First-principles data

[r²SCAN + T-matrix and Boltzmann transport] diamond cubic Si in Fd-3m, Tl on Si's site, charge -1, no free-carrier scattering, 1e20 defects/cm³ (remark: this method missed its lab check on dopants that give free carriers): lattice thermal conductivity at 200 K = 74.8 W/(m K), lattice thermal conductivity at 400 K = 48.5 W/(m K), lattice thermal conductivity at 600 K = 36.3 W/(m K)